clean Cu(100), ordered monolayer of the phosphonic acid C2H7O3P (R-PO(OH)2 → RPO3H* + ½ H2, R = ethyl), grafting density 4.51 molecules/nm², 2 per simulation cell
functional: optB88-vdW on rev-vdW-DF2 geometries
remark: not checked against measurements
average reaction energy per adsorbate (uncoated surface and gas as reference, negative = favourable): -1.97 eV

pristine m-HfO2(001), ordered monolayer of the carboxylic acid C3H6O2 (R-COOH → RCOO* + H*, R = ethyl, H* on a surface anion), grafting density 2.53 molecules/nm², 2 per simulation cell
functional: r²SCAN+rVV10 on rev-vdW-DF2 geometries
remark: not checked against measurements; includes a rearrangement of the surface
average reaction energy per adsorbate (uncoated surface and gas as reference, negative = favourable): -3.15 eV

clean Ru(0001), ordered monolayer of the phosphonic acid C6H7O3P (R-PO(OH)2 → RPO3* + H2, R = phenyl), grafting density 3.17 molecules/nm², 1 per simulation cell
functional: BEEF-vdW on rev-vdW-DF2 geometries
remark: not checked against measurements
average reaction energy per adsorbate (uncoated surface and gas as reference, negative = favourable): -1.64 eV
surface work function prior to functionalisation: 5.23 eV

hydroxylated α-Al2O3(0001) surface with 15.3 bridging OH groups per nm², ordered monolayer of the aminosilane C14H16F17NSi (O-H* + R-SiMe2(NMe2) → O-SiMe2R* + HNMe2, R = 1H,1H,2H,2H-perfluorodecyl), grafting density 3.41 molecules/nm², 2 per simulation cell
functional: r²SCAN+rVV10 on rev-vdW-DF2 geometries
remark: not checked against measurements
average reaction energy per adsorbate (uncoated surface and gas as reference, negative = favourable): 0.44 eV

clean W(110), ordered monolayer of the thiol C11H24OS (R-SH → RS* + ½ H2, R = 11-hydroxyundecyl), grafting density 4.72 molecules/nm², 1 per simulation cell
functional: rev-vdW-DF2
remark: not checked against measurements
average reaction energy per adsorbate (uncoated surface and gas as reference, negative = favourable): -3.32 eV
area-normalized reaction energy with respect to the uncoated substrate and the vapor (negative values favorable): -15.7 eV/nm²
surface work function prior to functionalisation: 5.07 eV

hydroxylated α-quartz SiO2(0001) (9.7 geminal silanols/nm²), ordered monolayer of the silanetriol C11H26O3Si (O-H* + R-Si(OH)3 → O-Si(OH)2R* + H2O, R = undecyl), grafting density 3.25 molecules/nm², 2 per simulation cell
functional: optB88-vdW on rev-vdW-DF2 geometries
remark: not checked against measurements; the silanes aren't cross-linked; includes a rearrangement of the surface
average reaction energy per adsorbate (uncoated surface and gas as reference, negative = favourable): -1.67 eV

bare (111)-oriented Cu2O surface, ordered monolayer of the thiol C6H6S (R-SH → RS* + H*, R = phenyl, H* on a surface anion), grafting density 3.23 molecules/nm², 1 per simulation cell
functional: r²SCAN+rVV10 on rev-vdW-DF2 geometries
remark: not checked against measurements; a non-stoichiometric surface may be more stable; includes a rearrangement of the surface
average reaction energy per adsorbate (uncoated surface and gas as reference, negative = favourable): -2.35 eV

bare Mo(110), ordered monolayer of the thiol C11H24OS (R-SH → RS* + ½ H2, R = 11-hydroxyundecyl), 4.09 molecules per nm², 2 per cell
functional: optB88-vdW on rev-vdW-DF2 geometries
remark: not checked against measurements
average reaction energy per adsorbate (uncoated surface and gas as reference, negative = favourable): -3.68 eV

bare Au(111), ordered monolayer of the thiol C2H6S (R-SH → RS* + ½ H2, R = ethyl), 4.58 molecules per nm², 1 per cell
functional: optB88-vdW on rev-vdW-DF2 geometries
remark: not checked against measurements; without the metal adatoms that real thiolates bind; without the herringbone reconstruction
average reaction energy per adsorbate (uncoated surface and gas as reference, negative = favourable): -0.70 eV

pristine m-WO3(001), ordered monolayer of the carboxylic acid C11H5F17O2 (R-COOH → RCOO* + H*, R = 1H,1H,2H,2H-perfluorodecyl, H* on a surface anion), grafting density 1.84 molecules/nm², 1 per simulation cell
functional: BEEF-vdW on rev-vdW-DF2 geometries
remark: not checked against measurements; protons moved, so the layer isn't quite the equation's product
average reaction energy per adsorbate (uncoated surface and gas as reference, negative = favourable): -1.64 eV

bare anatase TiO2(101) slab, ordered monolayer of the phosphonic acid C12H11O3P (R-PO(OH)2 → RPO3H* + H*, R = biphenyl-4-yl, H* on a surface anion), grafting density 2.58 molecules/nm², 1 per simulation cell
functional: optB88-vdW on rev-vdW-DF2 geometries
remark: not checked against measurements
average reaction energy per adsorbate (uncoated surface and gas as reference, negative = favourable): -3.04 eV

bare (100)-oriented TiN surface, ordered monolayer of the thiol C18H38S (R-SH → RS* + ½ H2, R = octadecyl), grafting density 3.74 molecules/nm², 1 per simulation cell
functional: BEEF-vdW on rev-vdW-DF2 geometries
remark: not checked against measurements
average reaction energy per adsorbate (uncoated surface and gas as reference, negative = favourable): -2.10 eV
surface work function prior to functionalisation: 3.15 eV